Formula  System  Theory  Remark  Isotropic part of the zinc-67 hyperfine coupling [MHz]  b(⁶⁷Zn) (hyperfine convention A∥ = a + 2b) [MHz]
B4 zinc oxide  nearest-neighbor N_O–V_Zn pair, charge 0, spin 1/2, about C1 symmetry, nucleus: Zn with 3 O at 1.96 to 2.02 Å and 1 N at 1.99 Å, 1.99 Å from the atom with the most spin  r2SCAN on HSE06 geometries  this charge is never the stable one; the isotropic part lacks core polarization  -14.7  2.16